Computed values

Zn3(VO)2(PO4)4 (Fmm2)
functional: r2SCAN shifted to the HSE06 gap
refractive index in the long-wavelength limit: 1.81
high-frequency dielectric constant: 3.26
index of refraction at 589 nm: 1.87
birefringence Δn at long wavelengths: 0.057
refractive-index anisotropy at 589 nm: 0.098
constringence: 15

Na2NbF6 (P42/mnm)
functional: r2SCAN shifted to the HSE06 gap
refractive index in the long-wavelength limit: 1.45
high-frequency dielectric constant: 2.10
index of refraction at 589 nm: 1.46
birefringence Δn at long wavelengths: 0.015
refractive-index anisotropy at 589 nm: 0.016
direct optical absorption onset E_onset at 1 μm⁻¹: 7.85 eV

Na2CeAg2S4 (C2/m)
functional: r2SCAN shifted to the HSE06 gap
refractive index in the long-wavelength limit: 2.46
high-frequency dielectric constant: 6.05
index of refraction at 589 nm: 2.87
birefringence Δn at long wavelengths: 0.320
refractive-index anisotropy at 589 nm: 0.720
direct optical absorption onset E_onset at 1 μm⁻¹: 1.91 eV

Li3Fe2(PO4)2F2 (P-1)
functional: r2SCAN+U shifted to the HSE06 gap
refractive index in the long-wavelength limit: 1.74
high-frequency dielectric constant: 3.02
index of refraction at 589 nm: 1.87
birefringence Δn at long wavelengths: 0.121
refractive-index anisotropy at 589 nm: 0.274
direct optical absorption onset E_onset at 1 μm⁻¹: 2.13 eV

C14H10N2O (P21, #4)
functional: r2SCAN+rVV10 shifted to the HSE06 gap
refractive index in the long-wavelength limit: 1.92
high-frequency dielectric constant: 3.69
index of refraction at 589 nm: 2.07
birefringence Δn at long wavelengths: 0.111
refractive-index anisotropy at 589 nm: 0.122
constringence: 5.9

MoCeO4Cl (P21/c, #14)
functional: r2SCAN+U shifted to the HSE06 gap
refractive index in the long-wavelength limit: 2.07
high-frequency dielectric constant: 4.27
index of refraction at 589 nm: 2.13
birefringence Δn at long wavelengths: 0.068
refractive-index anisotropy at 589 nm: 0.078
direct optical absorption onset E_onset at 1 μm⁻¹: 2.78 eV

PdHgTl2F6 (Fm-3m, #225)
functional: r2SCAN shifted to the HSE06 gap
refractive index in the long-wavelength limit: 1.97
high-frequency dielectric constant: 3.87
index of refraction at 589 nm: 2.09
direct optical absorption onset E_onset at 1 μm⁻¹: 2.65 eV
computed offset of the absorption onset above the band gap: 0.46 eV
direct optical absorption onset E_onset at 10 μm⁻¹: 3.06 eV

SnCa2SrSe4 (P2/m, #10)
functional: r2SCAN+rVV10 shifted to the HSE06 gap
refractive index in the long-wavelength limit: 2.61
high-frequency dielectric constant: 6.81
index of refraction at 589 nm: 2.87
birefringence Δn at long wavelengths: 0.042
refractive-index anisotropy at 589 nm: 0.070
direct optical absorption onset E_onset at 1 μm⁻¹: 2.50 eV